DFT results

ZrPdSn (F-43m) by r²SCAN → average vibrational frequency of the zirconium atoms 169 cm^-1, average vibrational frequency of the palladium atoms 150 cm^-1, average vibrational frequency of the tin atoms 140 cm^-1
gadolinium disulfide (P2_1/c, #14) by r²SCAN → average vibrational frequency of the gadolinium atoms 104 cm^-1, average vibrational frequency of the sulfur atoms 237 cm^-1
filled skutterudite CeFe4P12 (Im-3) by r²SCAN → average vibrational frequency of the cerium atoms 110 cm^-1, average vibrational frequency of the iron atoms 308 cm^-1, average vibrational frequency of the phosphorus atoms 333 cm^-1
CuBSeS (Cc) by r²SCAN → average vibrational frequency of the copper atoms 136 cm^-1, average vibrational frequency of the boron atoms 541 cm^-1, average vibrational frequency of the selenium atoms 192 cm^-1, average vibrational frequency of the sulfur atoms 325 cm^-1
C2H6O2 (P2_12_12_1, #19) by r2SCAN+rVV10 → average vibrational frequency of the carbon atoms 818 cm^-1, average vibrational frequency of the hydrogen atoms 1717 cm^-1, average vibrational frequency of the oxygen atoms 457 cm^-1
Bi2GeTe4 (R-3m, #166) by r2SCAN+rVV10 → average vibrational frequency of the bismuth atoms 69 cm^-1, average vibrational frequency of the germanium atoms 86 cm^-1, average vibrational frequency of the tellurium atoms 91 cm^-1
Rh3Te4 (C2/m, #12) by r²SCAN → average vibrational frequency of the rhodium atoms 133 cm^-1, average vibrational frequency of the tellurium atoms 126 cm^-1
Cr3Mg2MnS8 (R-3m, #166) by r²SCAN → average vibrational frequency of the magnesium atoms 261 cm^-1, average vibrational frequency of the manganese atoms 191 cm^-1, average vibrational frequency of the chromium atoms 232 cm^-1, average vibrational frequency of the sulfur atoms 251 cm^-1
CuInMn2Se4 (I-42m, #121) by r2SCAN+rVV10 → average vibrational frequency of the copper atoms 116 cm^-1, average vibrational frequency of the manganese atoms 164 cm^-1, average vibrational frequency of the indium atoms 122 cm^-1, average vibrational frequency of the selenium atoms 150 cm^-1
L12 MnZn3 by r²SCAN → average vibrational frequency of the manganese atoms 183 cm^-1, average vibrational frequency of the zinc atoms 146 cm^-1
CN2OSr2 (R-3m, #166) by r²SCAN → average vibrational frequency of the strontium atoms 135 cm^-1, average vibrational frequency of the carbon atoms 852 cm^-1, average vibrational frequency of the oxygen atoms 274 cm^-1, average vibrational frequency of the nitrogen atoms 559 cm^-1
copper(II) pyroarsenate (C2/c, #15) by r²SCAN → average vibrational frequency of the copper atoms 198 cm^-1, average vibrational frequency of the arsenic atoms 325 cm^-1, average vibrational frequency of the oxygen atoms 458 cm^-1